Formula; Case; Theory; Remark; Result
amorphous SiO2 with 4.1 OH per nm²; "band of the O-H stretch of hydrogen-bonded OH bonded to Si (the lower in wavenumber of 2 such; one mode per cell) at the reacting site before the step O-H* + O-MoCl4* → (O)2MoCl3* + HCl (earlier: MoCl5 binds at O-H and loses Cl as HCl), 1.5 nm² cell"; rev-vdW-DF2; "such values missed their lab check in r2SCAN+rVV10; one small patch, and a learned potential made the glass"; wave number (harmonic) 3417 1/cm
monoclinic ZrO2; N–Sc defect pair (NO–ScZr), charge +1, at a 3-fold site of O, C1 symmetry, local vibrational mode: the only one, mainly a stretch of O-N; r2SCAN meta-GGA; its lab check passed, but had no case like this; "wave number within the harmonic approximation 983 1/cm; harmonic vibrational frequency with the defect's ¹⁴N replaced by ¹⁵N 965 1/cm; ω_harm (¹⁶O→¹⁸O, one O at 1.39 Å from defect N) 959 1/cm"